DFT results

With HSE06, we obtain for InTeS (P21/c) (remark: doubtful: it includes the strain energy of another functional's geometry) an E<sub>form</sub> of -0.41 eV/atom. Calculations on the (001) facet of AgPd<sub>4</sub> (Immm, no. 71) (13.8 Å thick film) with HSE06 yield a vacuum work function of 5.09 eV. Calculations on fluorite-type PtSn<sub>2</sub> (Fm-3m, no. 225) with r2SCAN+rVV10 yield an E<sub>form</sub> of -0.46 eV/atom. Calculations on Pb3CdS2Se2 (R-3m) with LDA (remark: doubtful: it includes the strain energy of another functional's geometry) yield an E<sub>form</sub> of -0.52 eV/atom. With r2SCAN, we obtain for the (110) facet of Hf<sub>3</sub>Mn<sub>2</sub>Pd (P4/mmm, no. 123) (6.7 Å thick film) a magnetic moment of 0.64 μ_B/atom. With LDA, we obtain for the (100) facet of Ga<sub>3</sub>NPSb (Imm2, no. 44) (3.7 Å thick film) a DOS near E<sub>F</sub> (about ±0.2 eV) of 0.147 states/eV per atom. With r2SCAN, we obtain for CrHf<sub>4</sub>N<sub>4</sub> (I4/m, no. 87) an atomic volume of 12.2 Å3/atom. With PBEsol, we obtain for Cu4Si2TeSe5 (P1) an atomic volume of 21.1 Å3/atom. Calculations on AgAuCs<sub>2</sub>Te<sub>2</sub> (P-6m2, no. 187) with PBEsol yield a bulk elastic modulus of 29 GPa. Calculations on AuNVZr<sub>2</sub> (P4/mmm, no. 123) with HSE06 yield an elastic modulus C<sub>33</sub> of 413.2 GPa, an elastic modulus C<sub>44</sub> of 68.94 GPa and a Voigt-Reuss-Hill Poisson ratio ν<sub>VRH</sub> of 0.288. With SOGGA, we obtain for H<sub>i</sub><sup>0</sup> in S<sub>6</sub>Y<sub>5</sub> (C2/m, no. 12) (in the sulfur-rich limit, using a cell of 33 atoms) (remark: doubtful: it includes the strain energy of another functional's geometry) a ΔE<sub>f</sub> of 0.18 eV. Calculations on the (010) facet of dinickel boride (Ni<sub>2</sub>B) (Pnma, no. 62) (9.6 Å thick film) with optB86b-vdW yield a DOS near E<sub>F</sub> (about ±0.2 eV) of 0.542 states/eV per atom. With r2SCAN-L, we obtain for v<sub>Se</sub><sup>0</sup> (next to 1 Sn, 1 Ti and 1 Zr) in Se<sub>8</sub>SnTi<sub>2</sub>Zr (C2/m, no. 12) (36 atoms per supercell, pure elements as reference) (remark: doubtful: it includes the strain energy of another functional's geometry) a ΔE<sub>f</sub> of 1.07 eV. Calculations on As<sub>P</sub><sup>0</sup> (site 3 of 4) in AlAs<sub>2</sub>In<sub>5</sub>P<sub>4</sub> (Pm, no. 6) (24 atoms per supercell, pure elements as reference) with r2SCAN yield a ΔE<sub>f</sub> of 0.03 eV. With LDA, we obtain for AlV<sub>7</sub> (R-3m, no. 166) a DOS near E<sub>F</sub> (about ±0.4 eV) of 1.347 states/eV per atom. Calculations on the (001) facet of monoclinic wolframite-type copper tungstate (5.0 Å thick film) with PBEsol (remark: not the ground state) yield a maximum local spin moment of 0.583 μB. With r2SCAN, we obtain for Al<sub>2</sub>InS<sub>8</sub>Sr<sub>2</sub>V (P-42m, no. 111) a magnetic moment of 0.14 μ_B/atom. Calculations on the (110) facet of Mg<sub>2</sub>Pd<sub>3</sub>Zn (P4/mmm, no. 123) (4.2 Å thick film) with WC (remark: doubtful: it includes the strain energy of another functional's geometry) yield a surface energy γ of 1.41 J/m^2. With HISS, we obtain for the (100) facet of Al<sub>3</sub>MoRu<sub>4</sub> (I4/mmm, no. 139) (10.6 Å thick film) a computed E<sub>gap</sub> of 0.00 eV. With r2SCAN+D3(BJ), we obtain for a 2D slab of HfSe<sub>2</sub>Te<sub>2</sub>Ti (Cm, no. 8) (1-layer-thick film) a vacuum work function of 5.06 eV. With MEAM (force field), we obtain for AlNi<sub>5</sub> (Pmmn, no. 59) (remark: doubtful: it relaxed to a cell whose proportions differ from the given one's by over 8%) a bulk elastic modulus of 182 GPa. Calculations on v<sub>Si</sub><sup>0</sup> in BaCu<sub>2</sub>Si (R-3m, no. 166) (32-atom host supercell) with PBEsol yield a DOS near E<sub>F</sub> (about ±0.4 eV) of 0.495 states/eV per atom. Calculations on the (010) surface of BaSrCrO4 (P21/m) (11.5 Å film) with PBEsol yield a conduction band minimum below the vacuum level of 2.54 eV. With HISS, we obtain for v<sub>In</sub><sup>0</sup> in FeIn<sub>2</sub>Y<sub>6</sub> (P-62m, no. 189) (27-atom host supercell) a DOS near E<sub>F</sub> (about ±0.4 eV) of 0.557 states/eV per atom, a spin polarisation near the Fermi level of 20.58 %, a total spin magnetic moment of the cell of 5.341 μB and a maximum local spin moment of 2.577 μB. Calculations on v<sub>Ni</sub><sup>0</sup> (12-fold site) in Al<sub>5</sub>CuNi<sub>2</sub> (R3m, no. 160) (32 atoms per supercell, pure elements as reference) with MACE-MPA-0 (machine-learned potential) yield a ΔE<sub>f</sub> of 1.20 eV. Calculations on the (100) facet of Cu<sub>2</sub>Sc<sub>2</sub>Zn (P4/mbm, no. 127) (10.5 Å thick film) with r2SCAN yield a vacuum work function of 3.20 eV. With HSE06, we obtain for the (110) facet of Ta<sub>4</sub>Ti<sub>4</sub>W<sub>3</sub> (C2/m, no. 12) (13.4 Å thick film) a vacuum work function of 4.39 eV. With r2SCAN+SOC, we obtain for NbRuN (P4/nmm) a DOS near E<sub>F</sub> (about ±0.4 eV) of 0.611 states/eV per atom. Calculations on the (100) surface of BaFeCoP2 (I-4m2) (7.4 Å film) with PBEsol yield a surface energy γ of 1.55 J/m^2. Calculations on v<sub>C</sub><sup>0</sup> in C<sub>2</sub>SeSnTi<sub>4</sub> (P-6m2, no. 187) (32-atom host supercell) with r2SCAN yield a mean outward displacement of first-shell atoms from the defect site of 0.079 angstrom and a max. displacement of host atoms of 0.080 angstrom. Calculations on the (010) facet of F<sub>6</sub>SrZn<sub>2</sub> (C2/m, no. 12) (4.0 Å thick film) with N12 (remark: doubtful: it includes the strain energy of another functional's geometry) yield a surface energy γ of 0.35 J/m^2. Calculations on the (11-20) facet of PdPtSi<sub>4</sub> (R-3m, no. 166) (8.2 Å thick film) with MS-B86bl yield a vacuum work function of 4.53 eV.